Simulation summary

| Formula | Space group | Case | Functional | Remark | Result |
|---|---|---|---|---|---|
| KLuO2 | P63/mmc | - | optPBE-vdW | doubtful: it includes the strain energy of another functional's geometry | E_f -3.0 eV atom⁻¹ |
| Cs4RhO4 | C2/m | - | r2SCAN+D3(BJ)-ATM | - | E_f -1.3 eV atom⁻¹ |
| Zr2Sn | P63/mmc | Mo_Zr (11-fold site), 1 in every 24 substituted | BEEF-vdW | - | DOS near EF (about ±0.4 eV) 0.754 states/eV per atom |
| MgTl2SiTe4 | I-42m | - | PBEsol | - | calculated widest band gap in the vicinity of the Fermi level 0.412 eV; calculated energy gap between occupied and unoccupied states 0.412 eV |
| ZrSn4S2Se8 | P3m1 | V_Sn^0 (site 4 of 4), supercell size: 45 atoms, reference: pure elements | rVV10 | - | defect formation energy 3.9 eV |
| LuH2O2Cl | P21/m | (010) face, 5.2 Å thin film | r2SCAN | - | γ_surf 0.6 J m⁻² |
| Cr2Co2NiPt3 | Fmmm | - | HSE06 | doubtful: the cell isn't fully relaxed | vL (polycrystal) 4.141 km s⁻¹; transverse elastic wave velocity in the polycrystal 1.809 km s⁻¹; θD from elastic constants 251.5 K |
| ScAu4 | I4/m | (001) surface, 8.1 Å film | WC | doubtful: it includes the strain energy of another functional's geometry | γ_surf 1.6 J m⁻² |
| M-yttrium niobate | - | Na_Nb, 1 in every 4 substituted | r2SCAN+rVV10 | - | net spin magnetic moment per cell 4 μ_B; largest atomic spin magnetic moment 0.701 μ_B |
| BeGePAs | Cc | C_P, 1 in every 8 substituted | HSE06 | doubtful: it includes the strain energy of another functional's geometry | ΔE_sub 2.9 eV |
| Mn6Ge2P | P-62m | (10-10) face, 16.4 Å thin film | r2SCAN | - | ⟨dNN⟩ 2.411 Å; slab thickness between the outermost nuclei 15.13 Å; minimum distance between any two atoms 2.294 Å |
| Al2BP3 | Imm2 | (100) surface, 9.0 Å film | r2SCAN+D3(BJ) | - | γ_surf 1.1 J m⁻² |
| BaSrCdPBi | Cmc21 | (100) face, 9.2 Å thin film | PET-OMat-S (machine-learned potential) | - | γ_surf 0.5 J m⁻² |
| zinc-blende SnC | F-43m | neutral C-on-Sn antisite, 32-atom cell, C-rich | r2SCAN | - | defect formation energy 5.5 eV |
| chalcopyrite copper gallium diselenide | - | Al_Ga, 1 in every 8 substituted | r2SCAN | - | lattice parameter a 5.611 Å; cell length c 11.08 Å; mean dopant–neighbour distance over the 4 closest atoms 2.407 Å; volumetric strain based on volume per atom -0.117 % |
| Ca3Al2P4 | C2/c | Pb substituting for Al, 1 in 8 | DSH | - | calculated widest band gap in the vicinity of the Fermi level 0.789 eV; calculated energy gap between occupied and unoccupied states 0.705 eV; net spin magnetic moment per cell 1 μ_B; largest atomic spin magnetic moment 0.122 μ_B |